DFT results

r²SCANh run on beta-MoSi₂ finished: computed width of the largest electronic gap close to E_F = 0.605 eV, computed energy gap between occupied and unoccupied states = 0.605 eV
hybrid DFT (HSE06) run on Ga₆P₂As₃Sb (Pmm2), neutral vacancy on the Ga sublattice (site 3 of 4), periodic cell with 24 atoms finished: computed width of the largest electronic gap close to E_F = 0.874 eV, computed energy gap between occupied and unoccupied states = 0.000 eV